Simulation summary

Q: What does DFT (r2SCAN) give for MoCoAs2 [P6_3/mmc, #194]?
A: The lattice constant a is 3.443 Å, the lattice constant c is 11.54 Å, the density is 8.538 g/cm³, the mean distance to the nearest neighbour is 2.408 Å and the shortest distance between two atoms is 2.356 Å.

Q: What does PBEsol+U give for chlorine substituting for iodine (Cl_I) in FeSrO6I [P312, #149] (1/6 substitution) (remark: not the ground state)?
A: The calculated widest gap near the Fermi level is 1.006 eV and the calculated gap between filled and empty levels is 1.006 eV.

Q: What does M11 give for ordered AlP0.5As0.25Sb0.25 [P3m1, #156]?
A: The calculated widest gap near the Fermi level is 5.465 eV and the calculated gap between filled and empty levels is 5.465 eV.

Q: What does HSEsol give for the (110) surface of IrRhZnSn [F-43m] (11.0 Å film)?
A: The density of states within about 0.2 eV of the Fermi level is 0.335 states/eV per atom.

Task: estimate the DFT (r2SCAN) result for a neutral silicon vacancy (V_Si) (site 4 of 6) in Si3Ge2Sn [P1, #1] (48-atom supercell).
Answer: largest shift of a host atom 2.259 Å

Task: estimate the DFT (r2SCAN) result for Pd3CoFe2 [P4/mmm, #123].
Answer: lattice constant a 2.705 Å, lattice constant c 11.12 Å, density 9.995 g/cm³, mean distance to the nearest neighbour 2.659 Å and shortest distance between two atoms 2.649 Å

Q: What does DFT-PBEsol give for the (100) facet of Pt4Rh4Mo [I4/mmm, #139] (slab thickness = 8.2 Å)?
A: The work function is 5.27 eV.

Task: estimate the DFT (r2SCAN) result for ordered Hf0.5Zr0.5IrSb [P-42m, #111].
Answer: density of states within about 0.4 eV of the Fermi level 0.227 states/eV per atom, shear modulus (Hill average) 69.03 GPa, Young's modulus (Hill average) 179.9 GPa, elastic constant C11 254.4 GPa, elastic constant C12 103.3 GPa and elastic constant C13 102.8 GPa